When an O atom (bonded to 4 In at 2.10 to 2.26 Å) in amorphous In-Ga-O with In:Ga = 3:1 (defect-free, quenched sample 3) is calculated with LAK on r2SCAN geometries (remark: such values missed their lab check; a learned potential made the glass), the nuclear quadrupole coupling constant C_Q of ¹⁷O is -1.45 MHz.

We ran HSE06 on r2SCAN geometries on an O atom (bonded to 2 In and 2 Ga; to 2 In and 1 Ga without the defect; 3.14 Å from the defect) at an O vacancy holding one H (charge -1; as H on metal; the missing O was bonded to 2 In, 1 Ga and 1 Zn; nearest metals Ga at 2.1 Å, In at 2.1 Å, Zn at 2.4 Å, In at 2.5 Å and In at 3.6 Å) in amorphous multicomponent oxide with In, Ga and Zn cations in a mole ratio of 3:2:1 (remark: such values missed their lab check; a learned potential made the glass; metals trap two of the electrons, and in HSE06 such forms are almost never as stable as charge +1; includes a lasting rearrangement of the glass) and found that its nuclear quadrupole coupling constant C_Q of ¹⁷O is 3.54 MHz.